First-principles data

r²SCAN with spin–orbit coupling predicts that Al$_2$CaZn$_2$ (space group #139) (remark: not checked against measurements) has a ballistic-limit conductance per cross-sectional area, current crossing the (001) plane of 0.569 ×10¹⁵ S/m², a ballistic-limit conductance per cross-sectional area, current crossing the (100) plane of 0.633 ×10¹⁵ S/m², a ballistic-limit conductance per cross-sectional area, current crossing the (110) plane of 0.634 ×10¹⁵ S/m², a ballistic-limit conductance per cross-sectional area, current crossing the (101) plane of 0.657 ×10¹⁵ S/m², a ballistic-limit conductance per cross-sectional area, current crossing the (111) plane of 0.642 ×10¹⁵ S/m² and a direction-averaged specific Sharvin conductance of 0.637 ×10¹⁵ S/m².
DD-PBE0 on HSE06 geometries gives a missing oxygen atom next to a substitutional magnesium impurity at the hafnium site (VO–MgHf) in monoclinic HfO$_2$ (charge +1, spin 1/2, on the O site with 3 Hf at a mean 2.08 Å, about C1 symmetry, nucleus: Hf with 7 O at 2.04 to 2.26 Å, 4.62 Å from the atom with the most spin) (remark: this charge is never the stable one) a Voronoi spin population of the atom of 0.002 electrons.
ωB97X-D3(BJ) gives gaseous RhCl(CO)3⁺ (doublet, cation of: tricarbonylchlororhodium) a zero point energy (ZPE) of 0.706 eV, a lowest normal-mode frequency (harmonic) of 27 cm⁻¹ and a highest vibrational frequency in the harmonic approximation of 2354 cm⁻¹.
PBE0-D3(BJ)//ωB97X-D3(BJ) gives the gas-phase addition of HI to WO$_2$Cl$_2$ to form WO(OH)Cl$_2$I (remark: not checked against measurements; part of the path wasn't followed, so the barrier may be higher) a ΔH‡ (298 K, singlet path, vs. separated reactants) of 30.8 kJ/mol.